Calculated properties

At the GFN1-xTB (tight binding) level, NiAs-type AlP (+1% biaxial strain in the (0001) plane, other dimensions held) shows a strain energy per atom of 2.096 meV per atom and a mean in-plane stress σ∥ (positive = tensile) of 1.725 GPa.